HSE run on orthorhombic Cu4RhFe (Amm2) finished: formation energy from the elements = 0.01 eV atom⁻¹
DFT-LDA run on TiIrRhIn (I-4m2) finished: formation energy from the elements = -0.65 eV atom⁻¹
optB88-vdW run on Hf3ZrN3 (R3m) (remark: doubtful: it includes the strain energy of another functional's geometry) finished: formation energy from the elements = -1.84 eV atom⁻¹
HSE run on K2SeSO8 (P1) (remark: doubtful: it relaxed to a cell whose proportions differ from the given one's by over 8%) finished: formation energy from the elements = -1.22 eV atom⁻¹